gaseous GaMe(SMe), name: (methanethiolato)(methyl)gallium / ωB97M-V//ωB97X-D3(BJ) / Ga(4s) character of the attached electron's orbital at the anion's equilibrium geometry: 32 % / Ga(4p) character of the attached electron's orbital at the anion's equilibrium geometry: 30 % / C(2p) character of the attached electron's orbital at the anion's equilibrium geometry: 13 % / S(3p) character of the attached electron's orbital at the anion's equilibrium geometry: 12 % / added-electron orbital character not attributable to occupied free-atom shells (geometry-optimized anion): 6 % / rms radius of the anion orbital holding the extra electron after geometry relaxation: 2.2 Å
gaseous GaMe(OtBu), name: (tert-butoxo)(methyl)gallium / ωB97M-V//ωB97X-D3(BJ) / Ga(4s) character of the attached electron's orbital at the anion's equilibrium geometry: 32 % / Ga(4p) character of the attached electron's orbital at the anion's equilibrium geometry: 27 % / C(2p) character of the attached electron's orbital at the anion's equilibrium geometry: 18 % / O(2p) character of the attached electron's orbital at the anion's equilibrium geometry: 8 % / C(2s) character of the attached electron's orbital at the anion's equilibrium geometry: 4 % / added-electron orbital character not attributable to occupied free-atom shells (geometry-optimized anion): 7 %
gaseous GaCl(OH)2, name: chlorodihydroxogallium / ωB97M-V//ωB97X-D3(BJ) / Ga(4s) character of the attached electron's orbital at the anion's equilibrium geometry: 36 % / Ga(4p) character of the attached electron's orbital at the anion's equilibrium geometry: 23 % / O(2p) character of the attached electron's orbital at the anion's equilibrium geometry: 16 % / Cl(3p) character of the attached electron's orbital at the anion's equilibrium geometry: 11 % / added-electron orbital character not attributable to occupied free-atom shells (geometry-optimized anion): 9 % / rms radius of the anion orbital holding the extra electron after geometry relaxation: 2.0 Å
gaseous GaMeF, name: fluoro(methyl)gallium / ωB97M-V//ωB97X-D3(BJ) / Ga(4s) character of the attached electron's orbital at the anion's equilibrium geometry: 33 % / Ga(4p) character of the attached electron's orbital at the anion's equilibrium geometry: 26 % / C(2p) character of the attached electron's orbital at the anion's equilibrium geometry: 21 % / F(2p) character of the attached electron's orbital at the anion's equilibrium geometry: 5 % / C(2s) character of the attached electron's orbital at the anion's equilibrium geometry: 4 % / added-electron orbital character not attributable to occupied free-atom shells (geometry-optimized anion): 7 %
gaseous GaCl2(NMe3), name: dichloro(trimethylamine)gallium / ωB97M-V//ωB97X-D3(BJ) / Ga(4s) character of the attached electron's orbital at the anion's equilibrium geometry: 42 % / Cl(3p) character of the attached electron's orbital at the anion's equilibrium geometry: 32 % / Ga(4p) character of the attached electron's orbital at the anion's equilibrium geometry: 16 % / rms radius of the anion orbital holding the extra electron after geometry relaxation: 2.2 Å
gaseous GaOCl, name: chlorooxogallium / ωB97M-V//ωB97X-D3(BJ) / Ga(4s) character of the attached electron's orbital at the anion's equilibrium geometry: 35 % / O(2p) character of the attached electron's orbital at the anion's equilibrium geometry: 30 % / Ga(4p) character of the attached electron's orbital at the anion's equilibrium geometry: 14 % / Cl(3p) character of the attached electron's orbital at the anion's equilibrium geometry: 14 % / added-electron orbital character not attributable to occupied free-atom shells (geometry-optimized anion): 7 % / rms radius of the anion orbital holding the extra electron after geometry relaxation: 2.0 Å